Calculated properties

Ag2InAsSe4 (space group #82), lattice parameters set to Ag2InAsTe4 values
functional: mTASK
computed VBM–CBM gap: 1.16 eV

Mn4GaC2As (space group #187), pressurized to 4.5 GPa
functional: mTASK
computed VBM–CBM gap: 0.00 eV

InCuO (space group #67)
functional: optB88-vdW
computed VBM–CBM gap: 0.00 eV

HfZrN2 (space group #59)
functional: MS2
computed VBM–CBM gap: 0.00 eV

CO (space group #62), pressurized to 0.5 GPa
functional: SCAN0
computed VBM–CBM gap: 8.45 eV

Mo2WRu4Co (space group C2/m), on the lattice of Nb2WRu4Co
functional: DFT (r2SCAN)
computed VBM–CBM gap: 0.00 eV

Ca4Mg4Si3Ge (space group #107), ε_biax = +0.5% in the (001) plane
functional: r2SCAN0
computed VBM–CBM gap: 1.24 eV

PbPo (space group #216)
functional: DFT (r2SCAN)
computed VBM–CBM gap: 0.39 eV